{"compound": "LiSbSe2", "space_group": "Cm", "system": "-1.5% biaxial strain in the (001) plane", "method": "DFT-LDA", "volume [Å³ per atom]": 21.8}
{"compound": "Ni5Au2", "space_group": "C2/m", "system": "-1% biaxial strain in the (001) plane", "method": "DFT (PBE)", "magnetization M [Bohr magnetons per atom]": 0.38}
{"compound": "NbZr2O6", "space_group": "P-3m1", "method": "r2SCAN meta-GGA", "N(E) within ~0.2 eV of E_F [states/eV per atom]": 0.668}
{"compound": "Au2Cs2Br5Cl", "space_group": "Fmm2", "system": "-1.5% biaxial strain in the (001) plane", "method": "HSE06@PBE", "calculated E_g [eV]": 1.12}
{"compound": "Ca2K2Cl5Br", "space_group": "Cmmm", "method": "DFT (PBEsol)", "remark": "doubtful", "hole effective mass (harmonic mean over directions) [m_e]": 1.570}
{"compound": "Os3LaSi2", "space_group": "P6/mmm", "system": "-1% uniaxial strain along [11-20]", "method": "DFT (PBEsol)", "uniaxial normal stress (compression negative) [GPa]": -1.569}
{"compound": "SrV2F8", "space_group": "C2/m", "method": "PBE+U", "calculated gap between occupied and unoccupied bands at the sampled k-points (may overestimate the band gap, reported as 0 below 0.1 eV) [eV]": 2.49}
{"compound": "Cu2VGe", "space_group": "P4/mmm", "method": "SevenNet-l3i5 (machine-learned potential)", "E_f [eV per atom]": 0.03}